DFT results

PET-MAD corrected by r2SCAN+rVV10, by classical dynamics predicts that Na3YBr6 (C2/m, #12) (element: Na, temperature: 600, vacancies: 2) has a log₁₀ D*(Na) (value or upper bound, 600 K, 2% Na vacancies, MD with a DFT-corrected MLIP) of -5.67 cm²/s, a log Na-ion conductivity (or upper bound) at 600 K with 2% Na vacancies of -1.07 log₁₀ of S/cm and an Arrhenius activation energy of sodium diffusivity with 2% of sodium sites unoccupied from MD simulations using a DFT-corrected machine-learning potential of 0.41 eV. PET-MAD corrected by r2SCAN, by classical dynamics predicts that perovskite NaSbO3 (Pnma) (remark: an upper limit) has a log₁₀ D*(Na) (value or upper bound, 600 K, 2% Na vacancies, MD with a DFT-corrected MLIP) of -8.02 cm²/s and a log Na-ion conductivity (or upper bound) at 600 K with 2% Na vacancies of -3.30 log₁₀ of S/cm.